Simulation summary

Q: What does r2SCAN give for Sc4AgAuGa2 (R-3m) (remark: metallic, and in good metals electrons carry most of the heat)?
A: The bulk over shear modulus is 2.19, the longitudinal sound speed is 4.75 km/s, the transverse sound speed is 2.53 km/s, the mean sound speed is 2.82 km/s, the Debye temperature is 313 K and the minimum lattice thermal conductivity is 0.76 W/(m K).